formula	symmetry	case	functional	result
InGaS3	Cmc21	-	HSE06+D3	ΔE_f -0.78 eV per atom
BiCu₃Ni₄O₁₂	Im-3, no. 204	-	r2SCAN+DMFT at 600 K, paramagnetic	DMFT gap in the paramagnetic phase 0.0 eV
Np₂O₂S	P-3m1, no. 164	-	r2SCAN meta-GGA	crystallographic density D_x 9.79 g/cm³; energy relative to the most stable decomposition products -111 meV atom⁻¹; cohesive energy (E_coh) 6.62 eV per atom
Ti₂NbSi	Cmcm, no. 63	-	r2SCAN+DMFT at 600 K with a fixed double counting, paramagnetic	DMFT gap in the paramagnetic phase 0.0 eV; correlation-induced mass enhancement calculated with DMFT 1.20; max. local √⟨m_z²⟩ (DMFT) 1.72 μB; maximum persistent local magnetic moment along one axis in the paramagnetic state (DMFT) 0.10 μB
YFe₂Si₂	I4/mmm, no. 139	-	r2SCAN meta-GGA	elastic shear modulus 73 GPa; Young's modulus (Y) 183 GPa
AgCo(SO₄)₂	C2/m, no. 12	NM calculation	r2SCAN+rVV10	ΔE_f -1.26 eV per atom
Cu₂CoO₄	Fd-3m, no. 227	-	r2SCAN+U	crystallographic density D_x 5.91 g/cm³; energy relative to the most stable decomposition products 19 meV atom⁻¹; total DOS at the Fermi energy 0.06 per eV per atom
MgZnTi2O6	R3	-	HSE06 hybrid DFT	calculated energy gap 4.98 eV